Calculated properties

1. LuCdCI in P-3m1, start: r²SCAN: GW (G₀W₀@r2SCAN) computed band gap 2.13 eV
2. trigonal Cd₂Hg₂Na₁₁ in P3̄m1, No. 164: r²SCAN computed band gap 0.00 eV
3. trigonal ZnHfAs₂ in P3m1, No. 156: HSE06 computed band gap 0.00 eV
4. tetragonal MnBaAsF in P4/nmm, No. 129: r²SCAN computed band gap 1.30 eV
5. YSbO2I2 in Cm: HSE06 computed band gap 2.97 eV
6. triclinic Ge₃Br₄Cl₂ in P1̄, No. 2: HSE06 computed band gap 3.21 eV
7. monoclinic GaZn₂LiO₄ in Pc, No. 7: r²SCAN computed band gap 2.49 eV
8. hexagonal Na₂KHSe₂ in P6₃mc, No. 186: r²SCAN computed band gap 2.66 eV
9. hexagonal Sr₃Ti₃O₁₂B₂ in P6̄2m, No. 189, nonmagnetic calculation: r²SCAN computed band gap 2.76 eV
10. tetragonal KHBr₂ in I4/mcm, No. 140: G0W0 with spin-orbit coupling computed band gap 7.13 eV
11. monoclinic Sn₄Hg₆Cs₃F₂₃ in C2/m, No. 12: r²SCAN computed band gap 2.91 eV
12. tetragonal Co₄GdB₄ in P4₂/n, No. 86: r²SCAN computed band gap 0.00 eV
13. tetragonal Sn₄HgSe₄ in I4̄2m, No. 121: r²SCAN computed band gap 1.34 eV
14. trigonal antimony telluride iodide in P3m1, No. 156, start: r²SCAN: GW (G₀W₀@r2SCAN) computed band gap 1.34 eV; vs experimental value: SbTeI (phase not stated): optical gap 1.28 eV (in the basal plane, E perpendicular to c)
15. AuTeI in P21/c: HSE06 computed band gap 0.98 eV; vs experimental value: optical gap 0.9 eV (approximate value, spectral reflectance)
16. orthorhombic Ir₂GeSi in Pmc2₁, No. 26: r²SCAN computed band gap 0.00 eV